## an N vacancy near the interface of SiO2 on Si3N4, 6.2 Å into the amorphous Si3N4 from interface 2, at a site bonded to 3 Si
r2SCAN results
remark: one site in one model; a nearby site is lower; a lower state of another sort isn't counted; the same calculation in HSE06 missed its lab check
(+1/0) charge transition level above the a-Si3N4 VBM: 1.04 eV